Calculated properties

Formula & System & Theory & Remark & Barrier to hop into a neighbouring Ti vacancy [eV] \\
\hline
amorphous Ti$_{47}$N$_{33}$O$_{20}$ with one Ti atom replaced by Al & average over sites & PBEsol on r2SCAN geometries & not checked against measurements; a learned potential made the glass; sites were chosen for an easy hop of the host's atom & 0.41 \\